DFT results

The (100) face of MgNiSi [P4/nmm] (3.8-Å-thick slab) was studied in HSE06 hybrid DFT (remark: doubtful), where its vacuum work function equals 4.22 eV.
Within DFT-LDA, Hf4IrAu [P4/mmm] (remark: doubtful: it includes the strain energy of another functional's geometry) is found to have an enthalpy of formation of -0.56 eV per atom.
Neutral V_N in willemite-II silicon nitride (28-atom host supercell) was studied in r²SCAN+D3(BJ), where its calculated width of the largest electronic gap close to EF equals 2.134 eV and its calculated electronic gap between occupied and empty levels equals 0.000 eV. When undoped Si3N4 (amorphous) is measured, the band gap is 5.0 eV (298 K).
The (100) surface of PtAu3 [I4/mmm] (10.3 Å film) was studied in DFT-LDA, where its vacuum work function equals 5.70 eV.
Within r2SCAN meta-GGA, Ta3Mn3Co3Al2Ga [Imm2] is found to have a harmonic mean of the directional hole effective masses of 0.578 m₀, a Voigt–Reuss–Hill shear modulus of 141.4 GPa, a VRH-averaged elastic modulus E of 352.1 GPa, an enthalpy of mixing ΔH_mix from the F-43m end members TaMnCoGa and TaMnCoAl of -0.948 meV per atom, a Poisson's ratio (Hill) of 0.244 and a longitudinal acoustic velocity (polycrystalline average) of 6.198 km s⁻¹.
Within r²SCAN+D3(BJ), a sheet of ZnTe [R-3m] (3 layers) is found to have a harmonic mean of the directional hole effective masses of 0.241 m₀.
A neutral Pd vacancy in Ti2Pt2Pd [P4/mbm] (30-atom cell) was studied in r2SCAN meta-GGA, where its mean outward displacement of first-shell atoms from the defect site equals 0.032 Å and its maximum host-atom displacement equals 0.075 Å.
VMoSiGe3 [Cm] was studied in DFT (PBEsol), where its bulk elastic modulus equals 173 GPa.
Within DFT-LDA, the (100) face of ordered PbS0.2Se0.4Te0.4 [Imm2] (8.8-Å-thick slab) is found to have an ionization potential of 4.64 eV.
MgCu3Zn9 [P-1] was studied in DFT (PBEsol), where its density of electronic states g(E) within roughly 0.4 eV on either side of the Fermi level equals 0.286 states/eV per atom.
Within HSE06 hybrid DFT, O_N in LaRh2Si2N [I4/mmm] (site fraction 1/5) is found to have a density of electronic states g(E) within roughly 0.4 eV on either side of the Fermi level of 0.271 states/eV per atom.
Within WC, Nb_V in VWMoMn [F-43m] (site fraction 1/8) (remark: doubtful: it includes the strain energy of another functional's geometry) is found to have a substitutional energy of 0.30 eV.
A freestanding sheet of ordered SnS0.5Se1.5 [Pmn21] (2-layer) was studied in LDA (VWN), where its calculated minimum direct energy gap equals 0.733 eV.
The (100) face of uranium oxyselenide [P4/nmm] (3.8-Å-thick slab) was studied in DFT (PBEsol) (remark: doubtful), where its vacuum work function equals 4.39 eV.
Al5InGa6O18 [P1] was studied in HSEsol, where its strong-absorption onset (α = 10 μm⁻¹) equals 5.804 eV, its power reflection coefficient at 589 nm equals 6.153 %, its refractive index at a wavelength of 589 nm equals 1.660, its extinction coefficient κ (λ = 589 nm) equals 0.000, its refractive index at a wavelength of 193 nm equals 1.891 and its extinction coefficient κ (λ = 193 nm) equals 0.237.
Neutral Hf_Mg in MgSc2Hf [P4/mmm] (48-atom cell, chemical potentials of the pure elements) was studied in DFT (PBEsol), where its defect formation enthalpy ΔHf equals 1.21 eV.
Within BEEF-vdW, the (010) face of Y6PdCu5 [Cmmm] (14.6-Å-thick slab) is found to have a vacuum work function of 3.37 eV.
Within mBEEF, a neutral Sn-on-Si antisite (site 5 of 7) in SnGe4Si7 [P3m1] (36-atom cell, from the pure elements) (remark: doubtful: it includes the strain energy of another functional's geometry) is found to have a defect formation enthalpy ΔHf of 0.27 eV.
Within r2SCAN meta-GGA, Ti3AlIr4Co16 [P-43m] (remark: doubtful) is found to have a density of 10.77 g/cc, an average nearest-neighbor distance ⟨dNN⟩ of 2.458 Å, a lattice constant a of 6.621 Å, a Ti–neighbour distance averaged over the 16 closest atoms of 2.776 Å and an Al–neighbour distance averaged over the 16 closest atoms of 2.769 Å.
Within r2SCAN meta-GGA, YS2 [C2/m] is found to have a harmonic mean of the directional hole effective masses of 0.945 m₀.
Within DFT (PBEsol), hexagonal SrNiO3 [P63/mmc] is found to have an effective mass of electrons of 1.22 m₀.
The (110) face of MgGa2 [I4/mmm] (4.3-Å-thick slab) was studied in GAM, where its γ_surf equals 0.77 J m-2.
LaYBi [P4/nmm] was studied in r2SCAN meta-GGA, where its enthalpy of formation equals -0.86 eV per atom.
Within MACE-MPA-0+D3(BJ) (machine-learned potential), the (001) face of potassium tantalate [C2/c] (10.5-Å-thick slab) is found to have a γ_surf of 0.67 J m-2.